With LAK on r2SCAN geometries, we obtain for an In atom (neighbours O at 2.05, 2.13, 2.14, 2.17 and 2.41 Å; nearest metal Ga at 3.05 Å; 3.35 Å from the defect) at interstitial H (charge 0; as H on metal; nearest metals Zn at 1.8 Å, Ga at 2.7 Å, Zn at 2.8 Å, Ga at 3.1 Å and Ga at 3.2 Å) in a-InGaZnO4 (cooling rate 3 K/ps) (remark: a learned potential made the glass; this form is never the stable one in HSE06) a s-like net spin within the atom's PAW radius of -0.001 electrons, a p-projected spin density integrated over the atomic PAW sphere of -0.001 electrons and a d-orbital spin population in the atom's PAW sphere of 0.000 electrons.